With r2SCAN + Landauer transport, we obtain for W at the Σ5 (210)[001] symmetric tilt grain boundary in fcc Ir (substitutional (Ir replaced), solute loading 3.03 atoms per nm²) (remark: this method missed its lab check on pure metals' clean boundaries; may not be converged) an impurity-induced excess boundary resistance (resistance × area) of 0.205 fΩ m², a RA of 0.660 fΩ m², an electron reflection coefficient R (mean) of 57.5 % and an area-normalized Landauer conductance of 0.8703 ×10¹⁵ S/m².

Calculations on B at the Σ11 (113)[1-10] symmetric tilt grain boundary in fcc Rh (interstitial, 8.35 solute atoms per nm²) with LAK + Landauer transport (remark: the same calculation in r2SCAN missed its lab check on pure metals' clean boundaries; may not be converged) yield an impurity-induced excess boundary resistance (resistance × area) of 0.165 fΩ m², a RA of 0.351 fΩ m², an electron reflection coefficient R (mean) of 45.5 % and an area-normalized Landauer conductance of 1.298 ×10¹⁵ S/m².

With PBEsol + Landauer transport, we obtain for the interstitially O-doped Σ17 (1 5̄ 5)/(7̄ 1̄ 1) asymmetric GB (61.9°) in CoSi₂ (C1, fluorite) (site 26 of 77, sorted from most to least stable with an ML potential, 0.99 solute atoms nm⁻²) (remark: the same calculation in r2SCAN missed its lab check on pure metals' clean boundaries; may depend on the cell's size; may not be converged) an impurity-induced excess boundary resistance (resistance × area) of 0.050 fΩ m², a RA of 2.91 fΩ m², a mean electron reflectance with the (1 5̄ 5) grain as the incident side of 70.2 %, a mean electron reflectance with the (7̄ 1̄ 1) grain as the incident side of 70.0 % and an area-normalized Landauer conductance of 0.2405 ×10¹⁵ S/m².

Calculations on H at the Σ3 (112)[1-10] symmetric tilt grain boundary (coherent twin) in bcc Mo (interstitial, 2.74 solute atoms per nm²) with PBEsol + Landauer transport (remark: the same calculation in r2SCAN missed its lab check on pure metals' clean boundaries) yield an impurity-induced excess boundary resistance (resistance × area) of -0.001 fΩ m², a RA of 0.641 fΩ m², an electron reflection coefficient R (mean) of 44.3 % and an area-normalized Landauer conductance of 0.6908 ×10¹⁵ S/m².

Calculations on substitutional Cl on the Mo site at the (112)[11̄0] symmetric tilt grain boundary of C11b MoSi₂ (solute coverage 2.44 atoms/nm²) with PBEsol + Landauer transport (remark: the same calculation in r2SCAN missed its lab check on pure metals' clean boundaries; may not be converged; sensitive to the cell, as the crystal has few channels) yield an impurity-induced excess boundary resistance (resistance × area) of -1.3 fΩ m², a RA of 12.4 fΩ m², an electron reflection coefficient R (mean) of 64.2 % and an area-normalized Landauer conductance of 0.05170 ×10¹⁵ S/m².

Calculations on S substituting for Al at the Σ3 (111)[1-10] symmetric tilt grain boundary in CsCl-type NiAl (3.52 solute atoms per nm²) with LAK + Landauer transport (remark: the same calculation in r2SCAN missed its lab check on pure metals' clean boundaries; may not be converged) yield an impurity-induced excess boundary resistance (resistance × area) of 0.464 fΩ m², a RA of 1.18 fΩ m², an electron reflection coefficient R (mean) of 56.0 % and an area-normalized Landauer conductance of 0.4741 ×10¹⁵ S/m².

Calculations on the hcp Ru (101̄1)[12̄10] symmetrical tilt grain boundary containing F (substitutional (Ru replaced), solute loading 1.52 atoms per nm²) with PBEsol + Landauer transport (remark: the same calculation in r2SCAN missed its lab check on pure metals' clean boundaries) yield an impurity-induced excess boundary resistance (resistance × area) of 0.243 fΩ m², a RA of 0.526 fΩ m², an electron reflection coefficient R (mean) of 46.0 % and an area-normalized Landauer conductance of 0.8739 ×10¹⁵ S/m².

With r2SCAN + Landauer transport, we obtain for Cl replacing Si at the (131) twin boundary of C54-type TiSi₂ (1.37 solute atoms per square nanometre, a-axis shortest, c-axis longest) (remark: this method missed its lab check on pure metals' clean boundaries; may not be converged) an impurity-induced excess boundary resistance (resistance × area) of 0.010 fΩ m², a RA of 1.95 fΩ m², an electron reflection coefficient R (mean) of 54.9 % and an area-normalized Landauer conductance of 0.2816 ×10¹⁵ S/m².

Calculations on C at the Σ5 (001) twist grain boundary in fcc Cu (interstitial, 1.56 solute atoms per nm²) with r2SCAN + Landauer transport (remark: this method missed its lab check on pure metals' clean boundaries; the solute changed the boundary's structure; may not be converged) yield an impurity-induced excess boundary resistance (resistance × area) of 0.088 fΩ m², a RA of 0.246 fΩ m², an electron reflection coefficient R (mean) of 21.4 % and an area-normalized Landauer conductance of 0.8706 ×10¹⁵ S/m².

With r2SCAN + Landauer transport, we obtain for Mo on the Si site at the (110) twin boundary in MnP-type NiSi (solute coverage 2.94 atoms/nm²) (remark: this method missed its lab check on pure metals' clean boundaries; may not be converged) an impurity-induced excess boundary resistance (resistance × area) of 0.9 fΩ m², a RA of 2.07 fΩ m², an electron reflection coefficient R (mean) of 55.6 % and an area-normalized Landauer conductance of 0.2686 ×10¹⁵ S/m².

With r2SCAN + Landauer transport, we obtain for substitutional Cl on Al sites at the Σ3 (111)[11̄0] STGB in CsCl-structured RuAl (solute coverage 3.24 atoms/nm²) (remark: this method missed its lab check on pure metals' clean boundaries; may not be converged; the boundary changed form in its last relaxation) an impurity-induced excess boundary resistance (resistance × area) of 0.070 fΩ m², a RA of 1.57 fΩ m², an electron reflection coefficient R (mean) of 68.5 % and an area-normalized Landauer conductance of 0.4362 ×10¹⁵ S/m².